Simulation summary

Calculations on the (001) surface of Au4Sn2Bi3 (space group C2/m) (8.1 Å film) with hybrid DFT (HSE06) (remark: doubtful: it includes the strain energy of another functional's geometry) yield a surface formation energy of 0.3 J/m2.